the reactant complex of the gas-phase reaction MoCl5 + SiF(OSiH3)3 → MoCl4F + SiCl(OSiH3)3, doublet; second reactant: a molecular model of a fluoride; surface modeled: silica by ωB97X-D3(BJ) => r(Si–Cl) for the bond made in the reaction 3.51 Å, Mayer bond order of the Si–Cl bond formed in the reaction 0.03
the reactant complex of the gas-phase reaction HfCpCl3 + cyclo[NHSiH2NHSiH2] → Hf(NHSiH2NHSiH2Cl)CpCl2, singlet; second reactant: a molecular model of a silazane ring of two Si; surface modeled: silicon nitride by ωB97X-D3(BJ) => r(Si–Cl) for the bond made in the reaction 3.35 Å, Mayer bond order of the Si–Cl bond formed in the reaction 0.04
gaseous SiCl2(OH2) by PBE0-D3(BJ) => R(Si-Cl), central atom-ligand 2.144 Å, R(Si-O), central atom-ligand 2.090 Å, partial charge on the central Si from IAO population analysis 0.58 e, Bader partial charge on the Si centre 1.53 e
gas-phase oxidative addition of SiH2Cl2 to IrCl(CO)2 to form Ir(SiH2Cl)Cl2(CO)2 by ωB97X-D3(BJ) => d(Si–Cl) of the broken bond in the product 3.44 Å, Mayer bond index for the cleaved Si-Cl bond in the product 0.07, product Ir-Si bond length (bond formed by the reaction) 2.33 Å, Ir–Si Mayer bond order in the product (new bond) 0.88, product Ir-Cl bond length (bond formed by the reaction) 2.30 Å, Ir–Cl Mayer bond order in the product (new bond) 0.81
the transition state of the gas-phase reaction HfCpCl3 + cyclo[CH2SiH2CH2SiH2] → Hf(CH2SiH2CH2SiH2Cl)CpCl2, singlet path; second reactant: a molecular model of a carbosilane ring of two Si; surface modeled: a low-k organosilicate by ωB97X-D3(BJ) (remark: another of the model's groups binds in the highest saddle, which may lie too low) => length of the developing silicon–chlorine bond 2.31 Å, Mayer's bond order for the nascent silicon-chlorine bond 0.68
MoCl4 + SiH(CH3)3 → MoHCl3 + SiCl(CH3)3 ligand-exchange transition state in the gas phase, along the triplet reaction coordinate by ωB97X-D3(BJ) => length of the developing silicon–chlorine bond 2.38 Å, Mayer's bond order for the nascent silicon-chlorine bond 0.54
second transition state in the aqueous cleavage of the Si-Cl bond of SiH2(SiH3)-Cl (a cluster model of silicon after a halogen's etch) by water (helped by HF), 3 further explicit waters, etchant at 1 mol/L, associative path; at this point: Si-Cl breaks and H transfer by B3LYP-D4/C-PCM => length of the Si–Cl bond to the leaving group 2.690 Å, imaginary frequency magnitude 496 1/cm
the product complex of the gas-phase reaction HfCpCl3 + SiH(OSiH3)3 → HfHCpCl2 + SiCl(OSiH3)3, singlet; second reactant: a molecular model of a hydride; surface modeled: silica by ωB97X-D3(BJ) => r(Si–Cl) for the bond made in the reaction 2.03 Å, Mayer bond order of the Si–Cl bond formed in the reaction 1.19
product complex for the gas-phase ligand-exchange reaction RuCl2(CO)3 + Si2H6 → RuHCl(CO)3 + SiH3SiH2Cl, in the singlet electronic state by ωB97X-D3(BJ) => r(Si–Cl) for the bond made in the reaction 2.14 Å, Mayer bond order of the Si–Cl bond formed in the reaction 0.87
transition state for gas-phase addition of SiH2Cl2 to WOCl4 to form W(SiH2ClO)Cl5, via the spin-singlet route by ωB97X-D3(BJ) => Si-Cl distance (breaking bond) 2.39 Å, Mayer bond order for the Si-Cl bond being cleaved 0.59, length of the developing tungsten–chlorine bond 2.48 Å, Mayer's bond order for the nascent tungsten-chlorine bond 0.61, length of the developing silicon–oxygen bond 1.83 Å, Mayer's bond order for the nascent silicon-oxygen bond 0.66
the transition state of the gas-phase ligand exchange SiHCl3 + SiH3N(CH3)2 → SiHCl2N(CH3)2 + SiH3Cl, singlet path by ωB97X-D3(BJ) => length of the developing silicon–chlorine bond 2.33 Å, Mayer's bond order for the nascent silicon-chlorine bond 0.66
reactant-side complex (gas-phase ligand exchange, SiH2Cl2 + AlH3 → SiH3Cl + AlH2Cl), in the singlet electronic state by ωB97X-D3(BJ) => scissile Si–Cl bond distance 2.10 Å, Mayer bond order of the reaction's scissile Si–Cl bond 0.96, scissile Al–H bond distance 1.61 Å, Mayer bond order of the reaction's scissile Al–H bond 0.84, r(Si–H) for the bond made in the reaction 2.50 Å, Mayer bond order of the Si–H bond formed in the reaction 0.11
addition MoO2Br2(g) + SiH2Cl2(g) → MoO(SiH2ClO)Br2Cl(g) by ωB97X-D3(BJ) => d(Si–Cl) of the broken bond in the product 4.81 Å, Mayer bond index for the cleaved Si-Cl bond in the product 0.00, product Mo-Cl bond length (bond formed by the reaction) 2.27 Å, Mo–Cl Mayer bond order in the product (new bond) 1.10, product Si-O bond length (bond formed by the reaction) 1.66 Å, Si–O Mayer bond order in the product (new bond) 1.01
NbCl5 + SiH2Cl2 → NbHCl4 + SiHCl3 ligand-exchange transition state in the gas phase, via the spin-singlet route by ωB97X-D3(BJ) => length of the developing silicon–chlorine bond 2.25 Å, Mayer's bond order for the nascent silicon-chlorine bond 0.73
gas-phase conversion of SiHCl3 to SiHCl2SiCl3 via silylation by Si2Cl6 with release of SiCl4 by ωB97X-D3(BJ) => R_Si–Cl (reacting bond in reactant 1) 2.03 Å, BO_Mayer(Si–Cl) of the reacting bond in reactant 1 1.22, first reactant's Hirshfeld charge on silicon 0.35 e, interatomic distance of the second reactant's Si–Si bond involved in the reaction 2.31 Å, Mayer bond order (MBO) of the second reactant's reacting Si–Si bond 0.90, Hirshfeld partial charge on Si at the reaction site of the second reactant 0.24 e
reactant-side complex (gas-phase ligand exchange, RhCl(PF3)2 + Si2H6 → RhH(PF3)2 + SiH3SiH2Cl), in the singlet electronic state by ωB97X-D3(BJ) => r(Si–Cl) for the bond made in the reaction 3.28 Å, Mayer bond order of the Si–Cl bond formed in the reaction 0.04
gas-phase TS connecting the reactants SiCl(CH3)3 and cyclo[CH2SiH2CH2SiH2] with the product Si(CH3)3(CH2SiH2CH2SiH2Cl), singlet path; second reactant: a molecular model of a carbosilane ring of two Si; surface modeled: a low-k organosilicate by ωB97X-D3(BJ) (remark: another of the model's groups binds in the highest saddle, which may lie too low) => Si-Cl distance (breaking bond) 2.55 Å, Mayer bond order for the Si-Cl bond being cleaved 0.52, Si-C distance (breaking bond) 1.95 Å, Mayer bond order for the Si-C bond being cleaved 0.82, length of the developing silicon–carbon bond 2.21 Å, Mayer's bond order for the nascent silicon-carbon bond 0.51
encounter complex of W(CO)5 and SiH2Cl2 en route to the oxidative-addition product W(SiH2Cl)Cl(CO)5 in the gas phase, in the singlet electronic state by ωB97X-D3(BJ) => scissile Si–Cl bond distance 2.06 Å, Mayer bond order of the reaction's scissile Si–Cl bond 1.15, r(W–Si) for the bond made in the reaction 2.55 Å, Mayer bond order of the W–Si bond formed in the reaction 0.61, r(W–Cl) for the bond made in the reaction 3.91 Å, Mayer bond order of the W–Cl bond formed in the reaction 0.03
pre-reactive complex in the gas-phase reaction of HfCl4 with SiH(NH2)3 to give HfHCl3 and SiCl(NH2)3, singlet; second reactant: a molecular model of a hydride on nitride; surface modeled: silicon nitride by ωB97X-D3(BJ) => r(Si–Cl) for the bond made in the reaction 3.29 Å, Mayer bond order of the Si–Cl bond formed in the reaction 0.04
gaseous SiCl(NH3), name: amminechlorosilicon by ωB97X-D3(BJ) => Si–Cl distance 2.149 Å, Si–N distance 2.064 Å, Cl–Si–N angle 88 deg
gas-phase reaction SiCl3(CH2CH2CH3) + SiF(OSiH3)3 → SiFCl2(CH2CH2CH3) + SiCl(OSiH3)3, second reactant: a molecular model of a fluoride; surface modeled: silica by ωB97X-D3(BJ) => R_Si–Cl (reacting bond in reactant 1) 2.04 Å, BO_Mayer(Si–Cl) of the reacting bond in reactant 1 1.20, first reactant's Hirshfeld charge on silicon 0.36 e, bond distance d(Si–F) (reactant 2, reacting bond) 1.58 Å, Si–F Mayer bond order in the second reactant (reacting bond) 1.22, Hirshfeld partial charge on Si at the reaction site of the second reactant 0.63 e
the transition state of the gas-phase ligand exchange SiCl(CH3)3 + SiH3N(CH3)2 → Si(CH3)3(N(CH3)2) + SiH3Cl, singlet path by ωB97X-D3(BJ) => length of the developing silicon–chlorine bond 2.68 Å, Mayer's bond order for the nascent silicon-chlorine bond 0.27
SiCl4 + SiH4 → SiHCl3 + SiH3Cl ligand-exchange transition state in the gas phase, via the spin-singlet route by ωB97X-D3(BJ) => Si-Cl distance (breaking bond) 2.19 Å, Mayer bond order for the Si-Cl bond being cleaved 0.81, Si-H distance (breaking bond) 1.66 Å, Mayer bond order for the Si-H bond being cleaved 0.45, length of the developing silicon–hydrogen bond 1.63 Å, Mayer's bond order for the nascent silicon-hydrogen bond 0.49
transition state of the gas-phase reaction SiCl(CH3)3 + cyclo[NHSiH2NHSiH2] → Si(CH3)3(cyclo[NSiH2NHSiH2]) + HCl, singlet path; second reactant: a molecular model of a silazane ring of two Si; surface modeled: silicon nitride by ωB97X-D3(BJ) => Si-Cl distance (breaking bond) 2.39 Å, Mayer bond order for the Si-Cl bond being cleaved 0.69, H-N distance (breaking bond) 1.02 Å, Mayer bond order for the H-N bond being cleaved 0.85, length of the developing silicon–nitrogen bond 2.02 Å, Mayer's bond order for the nascent silicon-nitrogen bond 0.63
SiH(SiH3)2–Cl molecule in an aqueous medium, bond at the dash intact, prior to any attack by B3LYP-D4/C-PCM => length of the Si–Cl bond to the leaving group 2.118 Å
product complex for the gas-phase ligand-exchange reaction MoO2Cl2 + SiH(CH3)3 → MoH(O)2Cl + SiCl(CH3)3, in the singlet electronic state by ωB97X-D3(BJ) => r(Si–Cl) for the bond made in the reaction 2.12 Å, Mayer bond order of the Si–Cl bond formed in the reaction 0.88
gaseous SiCl2(OH)⁻, singlet, anion of: dichloro(hydroxo)silicon by ωB97X-D3(BJ) => Si–Cl interatomic distance (central atom to ligand) 2.241 Å, Si–O distance 1.694 Å, bond angle ∠(Cl–Si–Cl) 95 deg, smallest Cl–Si–O bond angle 97 deg, largest Cl–Si–O bond angle 98 deg
gas-phase reaction Si(CH3)3(N(CH3)2) + SiCl(OSiH3)3 → SiCl(CH3)3 + Si(OSiH3)3(N(CH3)2), second reactant: a molecular model of a chloride; surface modeled: silica by ωB97X-D3(BJ) => r(Si–Cl) for the bond formed in the first product 2.08 Å, Si–Cl Mayer bond order in the first product (new bond) 1.09, q_Si (Hirshfeld, product 1) 0.39 e, newly formed Si–N bond distance in product 2 1.69 Å, Si-N Mayer BO (bond formed, product 2) 1.21, Hirshfeld charge q(Si) at the reaction site of product 2 0.57 e
transition state for the gas-phase silylation reaction BCl3 + Si2H6 → BCl2SiH3 + SiH3Cl, via the spin-singlet route by ωB97X-D3(BJ) => length of the developing silicon–chlorine bond 2.57 Å, Mayer's bond order for the nascent silicon-chlorine bond 0.33
transition state of the gas-phase oxidative addition Rh(acac)(CO) + SiH2Cl2 → Rh(SiH2Cl)(acac)Cl(CO), singlet path, step 2 of 2; acac: acetylacetonate by ωB97X-D3(BJ) => scissile Si–Cl bond distance 2.20 Å, Mayer bond order of the reaction's scissile Si–Cl bond 0.78, r(Rh–Si) for the bond made in the reaction 2.46 Å, Mayer bond order of the Rh–Si bond formed in the reaction 0.61, r(Rh–Cl) for the bond made in the reaction 2.35 Å, Mayer bond order of the Rh–Cl bond formed in the reaction 0.60
transition state of the gas-phase reaction HfCp2Cl2 + cyclo[NHSiH2NHSiH2] → Hf(NHSiH2NHSiH2Cl)Cp2Cl, singlet path; second reactant: a molecular model of a silazane ring of two Si; surface modeled: silicon nitride by ωB97X-D3(BJ) => length of the developing silicon–chlorine bond 2.34 Å, Mayer's bond order for the nascent silicon-chlorine bond 0.61
gaseous SiClI, name: chloroiodosilylene by ωB97X-D3(BJ) => Si–Cl distance 2.069 Å, Si–I distance 2.446 Å, Cl–Si–I angle 101 deg